Simulation summary

r²SCAN+SOC gives InTe2 (P-3m1) (+1% biaxial strain in the (10-10) plane, other dimensions held) a N(E) within ~0.2 eV of E_F of 0.569 states/eV per atom and a Fermi-surface average of v_F of 6.661 10⁵ m/s. HSE06 predicts that YNi2Ga (P63/mmc) has a N(E) within ~0.2 eV of E_F of 0.407 states/eV per atom. LDA predicts that HfZrIr2Co2In2 (P-4m2) (-1.6% biaxial strain in the (001) plane) has a N(E) within ~0.2 eV of E_F of 0.617 states/eV per atom, a DOS spin polarization near E_F of 9.25 % and a maximum site-projected spin moment of 0.564 μ_B. HSE03 predicts that Co2Ag2Ru (I4mm) has a N(E) within ~0.2 eV of E_F of 0.287 states/eV per atom, a DOS spin polarization near E_F of -12.87 % and a maximum site-projected spin moment of 2.110 μ_B. PBEsol gives CaMnAlIn2 (P4/mmm) (remark: not the ground state; doubtful) a N(E) within ~0.2 eV of E_F of 0.382 states/eV per atom, an elastic tensor component C11 of 208.0 GPa, an elastic tensor component C12 of 4.39 GPa, an elastic tensor component C13 of 6.30 GPa, an elastic tensor component C33 of 173.8 GPa and an elastic tensor component C44 of 4.43 GPa. r²SCAN gives RaSr2PdO5 (Immm) (+1.6% uniaxial strain along [010]) a N(E) within ~0.2 eV of E_F of 0.221 states/eV per atom, an E(ε) − E(0) of 2.011 meV/atom and a uniaxial stress (+ tensile, − compressive) of 2.694 GPa. r²SCAN gives TaVPd (P4mm) (at 1.5 GPa) a N(E) within ~0.2 eV of E_F of 0.866 states/eV per atom. BEEF-vdW gives Cd4SnSe5 (I4/mmm) (+1.5% uniaxial strain along [110], other dimensions held) a N(E) within ~0.2 eV of E_F of 0.153 states/eV per atom, an E(ε) − E(0) of 1.164 meV/atom and a uniaxial stress (+ tensile, − compressive) of 1.234 GPa. r²SCAN-L gives LaN2 (Fm-3m) a N(E) within ~0.2 eV of E_F of 1.484 states/eV per atom and a Fermi-surface average of v_F of 2.844 10⁵ m/s. HISS predicts that Fe2Mn3Pd4 (C2/m) (remark: not the ground state) has a N(E) within ~0.2 eV of E_F of 0.298 states/eV per atom, a DOS spin polarization near E_F of -24.72 % and a maximum site-projected spin moment of 4.349 μ_B. HSEsol predicts that Co4PtNi (P-6m2) has a N(E) within ~0.2 eV of E_F of 0.291 states/eV per atom, a DOS spin polarization near E_F of -15.30 % and a maximum site-projected spin moment of 2.221 μ_B. PBEsol predicts that Mn5Pt2PdNi2 (P4/mmm) has a N(E) within ~0.2 eV of E_F of 0.607 states/eV per atom, a DOS spin polarization near E_F of -32.76 % and a maximum site-projected spin moment of 3.714 μ_B. r²SCAN+SOC gives TiRhCoCd (F-43m) a N(E) within ~0.2 eV of E_F of 0.258 states/eV per atom. HSE06 gives CaPt2Au4 (I4/mmm) (-2.4% uniaxial strain along [110]) a N(E) within ~0.2 eV of E_F of 0.279 states/eV per atom, an E(ε) − E(0) of 5.588 meV/atom and a uniaxial stress (+ tensile, − compressive) of -4.049 GPa. PBEsol predicts that Ca2CoPt3 (R-3m) (remark: not the ground state) has a N(E) within ~0.2 eV of E_F of 0.907 states/eV per atom, a DOS spin polarization near E_F of -22.86 %, a shear modulus (VRH average) of 61.65 GPa, a Young's modulus E in the Hill approximation of 159.3 GPa, an elastic tensor component C11 of 229.2 GPa and an elastic tensor component C12 of 79.16 GPa. MGGAC gives PbSn2HgS4 (Cmmm) a N(E) within ~0.2 eV of E_F of 0.098 states/eV per atom. vdW-DF2 predicts that BaRhCoSnSi (Imm2) (on the lattice of SrRhCoSnSi) has a N(E) within ~0.2 eV of E_F of 0.479 states/eV per atom. LDA gives NpS (Fm-3m) a N(E) within ~0.2 eV of E_F of 3.045 states/eV per atom, a Fermi-surface average of v_F of 1.062 10⁵ m/s, a DOS spin polarization near E_F of 79.31 % and a maximum site-projected spin moment of 3.361 μ_B. Experiment gives it an ordered moment of 0.9 μB (NaCl type, for Np). r²SCAN+D3(BJ) predicts that VSn2Se6 (C2/m) has a N(E) within ~0.2 eV of E_F of 0.326 states/eV per atom, a DOS spin polarization near E_F of 72.51 % and a maximum site-projected spin moment of 1.448 μ_B. WC predicts that ordered Si0.5Sn0.5 (P6_3/mmc) has a N(E) within ~0.2 eV of E_F of 0.514 states/eV per atom and a Fermi-surface average of v_F of 10.48 10⁵ m/s. LDA gives BaCaSnBiO6 (F-43m) (at 6 GPa) a N(E) within ~0.2 eV of E_F of 0.101 states/eV per atom. WC gives MoMnFeZn (F-43m) a N(E) within ~0.2 eV of E_F of 0.915 states/eV per atom, a Fermi-surface average of v_F of 1.819 10⁵ m/s, a DOS spin polarization near E_F of -80.89 % and a maximum site-projected spin moment of 0.771 μ_B. r²SCAN+rVV10 predicts that FeAu5Ag2 (I4/mmm) has a N(E) within ~0.2 eV of E_F of 0.323 states/eV per atom, a DOS spin polarization near E_F of -18.33 %, a maximum site-projected spin moment of 3.424 μ_B and an orbital magnetic moment μ_L of the most magnetic species of 0.031 μ_B. LDA predicts that Ti3Co7 (C2/m) has a N(E) within ~0.2 eV of E_F of 1.151 states/eV per atom.